gallium aluminum antimonide (GaAlSb₂) (P-4m2), palladium on the gallium site, an ordered alloy
functional: HSE06
remark: this charge state isn't settled
r_min(Pd–Sb), charge state q = +1: 2.56 angstrom
distance of the Pd atom from the lattice site, charge +1: 0.17 angstrom